[DFT-PBE] Ni4SiGe3 in Pm, -1.6% biaxial strain in the (100) plane: calculated energy band gap = 0.00 eV
[HSE06@PBE] CsGaTe2 in C2/c, -3% biaxial strain in the (010) plane: calculated energy band gap = 2.25 eV
[SCAN] TaWCr2P4 in Amm2: calculated energy band gap = 0.00 eV
[HSE06@PBE] AgBiS2 in R-3m, +3.6% uniaxial strain along [11-20], other dimensions held: calculated energy band gap = 0.87 eV [observed: unstrained AgBiS2 (cubic distorted rocksalt, Fm-3m): optical gap = 0.9 eV (bulk)]